First-principles data

## amorphous InZnO_x (In/Zn = 1/3), Zn atom (bonded to 4 O; 3.41 Å from the defect) at an O vacancy holding two H (charge 0; as two H on metals; the missing O was bonded to 1 In and 3 Zn; nearest metals In at 2.0 Å, Zn at 2.1 Å, Zn at 2.1 Å, Zn at 2.3 Å and In at 3.3 Å)
LAK on r2SCAN geometries results
remark: such values missed their lab check; a learned potential made the glass
quadrupole coupling C_Q of ⁶⁷Zn: 9.9 MHz

## intermediate in the aqueous cleavage of the Si-C bond of Si(OH)3-CH3 (a cluster model of a low-k organosilicate) by F⁻, no further explicit waters, etchant at 1 mol/L, associative path; at this point: adduct
B3LYP-D4/C-PCM results
Si-C distance (bond to the leaving group): 1.881 Å
Si-F distance (new bond): 1.829 Å
angle between the new bond and the bond to the leaving group: 89 degrees

## Li solute at the CSL-matched Cu(111)‖Ru(0001) interface, replacing one Cu atom 3.2 Å from the interface, one solute per 0.72 nm², 13:12 commensurate surface cells, twist angle 16.1°, in-plane strains of -2.7% and -2.7% in Ru
r2SCAN meta-GGA results
remark: not checked against measurements; an idealized interface, with no sites tried inside the Ru
segregation energy from a substitutional site in bulk Cu (negative if bound): -0.02 eV

## molybdenum disilicide (I4/mmm, No. 139), Cd interstitial
RPBE on r2SCAN geometries results
remark: not checked against measurements; may not be converged with the cell's size; a lower, disordered structure isn't counted; it pushes an atom of Si off its site
solution energy (against bulk Cd): 7.14 eV

## Ru(0001) with a quarter monolayer of atomic oxygen adsorbed at hcp hollows in a (2×2) arrangement, C atom (bonded to H, 2 C and Ru; one of 7 alike) of intact adsorbed Ru(EtCp)2, surface concentration Γ = 0.99 nm⁻²
r2SCAN ΔSCF on r2SCAN+rVV10 geometries results
remark: not checked against measurements; the hole is probably overscreened in this small cell
core-level C 1s binding-energy shift (relative to C bonded to H, 2 C and Ru in gaseous Ru(EtCp)2, a mean over 7 such atoms, after adding the adsorbate-free surface's work function): 0.09 eV
final-state (screening) part of the C 1s shift (relative to C bonded to H, 2 C and Ru in gaseous Ru(EtCp)2, a mean over 7 such atoms, after adding the adsorbate-free surface's work function): -1.30 eV

## pre-reaction complex of the gas-phase oxidative addition Pt(CH3)2 + H2S → PtH(CH3)2(SH), 2S+1 = 1
PW6B95-D3(BJ)//ωB97X-D3(BJ) results
remark: not checked against measurements
enthalpy at 298 K relative to the separated reactants: -73.2 kJ/mol

## α-cristobalite SiO2(101) with 4.9 single silanols per nm², band of the O-H stretch of weakly hydrogen-bonded OH bonded to Si and Zn (one mode per cell) at the reacting site after the step Zn-O-H* + Hf(NMe2)4 → Zn-O-Hf(NMe2)3* + HNMe2 (earlier: ZnMe2 binds at O-H and loses Me as CH4, then H2O replaces the grafted group's Me with OH, releasing CH4), 1.6 nm² cell
r2SCAN+rVV10 results
remark: such values missed their lab check in r2SCAN+rVV10; the product may have lower forms
harmonic wavenumber: 3631 cm-1
harmonic wavenumber with D in place of H: 2645 cm-1

## V_O + 2H defect close to the HfO2/Si(001) interface, 2.7 Å deep in a-HfO2 from interface 1 (top (001) surface of Si)
r2SCAN meta-GGA results
remark: one site in one model; this method missed its lab check
O-H bond length (charge state +2): 0.968 Å
harmonic O-H stretch wavenumber (charge state +2): 3688 cm-1
anharmonic O-H stretch wavenumber (charge state +2): 3488 cm-1
harmonic O-D stretch wavenumber (charge state +2): 2685 cm-1
anharmonic O-D stretch wavenumber (charge state +2): 2579 cm-1